Calculations on Ba2PbF6 (Immm) (-0.8% biaxial strain in the (010) plane) with HSE06 (remark: without LO-TO splitting) yield a highest zone-center phonon frequency of 309 cm⁻¹. With r²SCAN, we obtain for Rb3LaBr6 (R-3) (remark: without LO-TO splitting) a highest zone-center phonon frequency of 158 cm⁻¹. Calculations on TiAl3-type TaNi3 (-1.2% biaxial strain in the (001) plane) with PET-OMat-S (machine-learned potential) (remark: without LO-TO splitting) yield a highest zone-center phonon frequency of 251 cm⁻¹. Calculations on LuScCu2O2Se2 (P4mm) with MACE-MPA-0 (machine-learned potential) (remark: without LO-TO splitting) yield a highest zone-center phonon frequency of 490 cm⁻¹.